Au2Cu [P-3m1]
functional: WC
remark: doubtful: it includes the strain energy of another functional's geometry
ΔHf: 0.00 eV/atom

Ca3H2I4 [I4/mmm]
functional: r2SCAN meta-GGA
ΔHf: -1.36 eV/atom

Zn5CdS2Se4 [R3]
functional: MACE-MPA-0 (machine-learned potential)
ΔHf: -0.71 eV/atom

ordered Ge0.5Si0.5O2 [C2221]
functional: rSCAN
remark: doubtful: it includes the strain energy of another functional's geometry
ΔHf: -2.41 eV/atom